Computed values

rhombohedral BeCd$_3$SeTe$_3$ (R3m, #160) was studied in r2SCAN+SOC, where its calculated min. direct gap equals 0.762 eV.
tetragonal MgCdGe$_2$As$_4$ (I$\bar{4}$, #82) was studied in r2SCAN, where its calculated min. direct gap equals 0.725 eV.
Zn₃CdTeSSe₂ (Amm2, No. 38) was studied in r2SCAN+rVV10+SOC, where its calculated min. direct gap equals 0.372 eV.
BaSr3S4 (P4/mmm) was studied in RS-DDH, where its calculated min. direct gap equals 3.734 eV.
Within DD-RSH-CAM, Tl3ClBr2 (Immm) is found to have a calculated min. direct gap of 3.559 eV.
Br3F (Cmc21) was studied in HSE06+D3, where its calculated min. direct gap equals 3.132 eV.
Within r2SCAN, KTaP2 (I-42d) is found to have a calculated min. direct gap of 1.018 eV.
Within M08-HX, cubic double perovskite Sr$_2$AlNbO$_6$ (+4.5% uniaxial strain along [111]) is found to have a calculated min. direct gap of 7.426 eV.
Within evGW0@r2SCAN, tetragonal SiS2 (I-42d) (-1.6% biaxial strain in the (001) plane) is found to have a calculated min. direct gap of 4.814 eV.
Within MS1, trigonal CaMg$_5$As$_4$ (P$\bar{3}$m1, #164) is found to have a calculated min. direct gap of 1.803 eV.
Within HSE06, cubic Mg$_2$GeO$_4$ (Fd$\bar{3}$m, #227) (+3% uniaxial strain along [001]) is found to have a calculated min. direct gap of 5.133 eV, a strain energy of 6.076 meV/atom and a uniaxial stress (tension positive) of 6.426 GPa. When Mg2GeO4 (spinel, Fd-3m) is measured, the optical gap is 5.1 eV (film, spectroscopic ellipsometry).
RbKSb₂F₈ (C2, No. 5) was studied in r2SCAN+D3(BJ), where its calculated min. direct gap equals 4.923 eV.